compound; case; theory; remark; E_B, positive when bound, relative to interstitial F 4.8 Å deep in amorphous SiO2, E_F = E_VBM of amorphous HfO2 [eV]; energy to release F to an interstitial site 4.8 Å into amorphous SiO2, Fermi level at mid-gap of amorphous HfO2 [eV]; binding energy (positive if bound) relative to interstitial F 4.8 Å into the amorphous SiO2, Fermi level at the CBM of amorphous HfO2 [eV]
missing O atom with F added, near the boundary of amorphous HfO2 on amorphous SiO2; 1.5 Å into the a-SiO2 from interface 1; HSE06; "one site in one model; not checked against measurements"; 3.46; 3.46; 0.81